B2 AlPd [Pm-3m], -1.6% uniaxial strain along [110]
functional: MEAM (force field)
E_strain: 1.244 meV atom⁻¹
applied uniaxial stress (σ > 0 for tension): -1.853 GPa

AlInGa4P4As2 [#8], -1% biaxial strain in the (100) plane
functional: GFN1-xTB (tight binding)
E_strain: 2.049 meV atom⁻¹
average of the two in-plane principal stresses (tension taken as positive): -1.457 GPa

BaSrZrSnO6 [#216], +1% biaxial strain in the (001) plane
functional: PET-MAD-S 1.6 (machine-learned potential)
E_strain: 3.017 meV atom⁻¹
average of the two in-plane principal stresses (tension taken as positive): 3.361 GPa

HgIn [R-3m], +1.2% biaxial strain in the (0001) plane
functional: DFT-PBEsol
remark: doubtful
E_strain: 1.544 meV atom⁻¹

Hf2TiSnS8 [#8], +1.5% biaxial strain in the (100) plane
functional: PBE+D3(BJ)
E_strain: 4.400 meV atom⁻¹
average of the two in-plane principal stresses (tension taken as positive): 2.277 GPa

TiCrO4 [#31], +0.75% shear strain between [010] and [001]
functional: MACE-MPA-0 (machine-learned potential)
E_strain: 0.114 meV atom⁻¹
shear component of the stress tensor: 0.433 GPa

TiNb2TaC4 [#10], +0.8% biaxial strain in the (010) plane
functional: PET-MAD-S 1.6 (machine-learned potential)
E_strain: 2.183 meV atom⁻¹
average of the two in-plane principal stresses (tension taken as positive): 3.896 GPa

TiWCr2C2 [P4mm], +1.5% uniaxial strain along [110], other dimensions held
functional: PET-MAD-S 1.6 (machine-learned potential)
E_strain: 3.707 meV atom⁻¹
applied uniaxial stress (σ > 0 for tension): 7.254 GPa

HfSSe [P2/m], -1.5% biaxial strain in the (100) plane
functional: PBE+D3(BJ)
E_strain: 5.330 meV atom⁻¹
average of the two in-plane principal stresses (tension taken as positive): -2.461 GPa

CeAlSn [#109], -2.4% biaxial strain in the (001) plane
functional: PET-OMat-S (machine-learned potential)
E_strain: 6.849 meV atom⁻¹
average of the two in-plane principal stresses (tension taken as positive): -2.127 GPa

ordered SnS0.5Se0.25Te0.25 [#12], -0.5% biaxial strain in the (100) plane
functional: DFT-PBE
E_strain: 0.310 meV atom⁻¹
average of the two in-plane principal stresses (tension taken as positive): -0.359 GPa

delafossite CuInO2 [R-3m], -0.8% biaxial strain in the (11-20) plane
functional: DFT-PBEsol
E_strain: 1.687 meV atom⁻¹
average of the two in-plane principal stresses (tension taken as positive): -2.173 GPa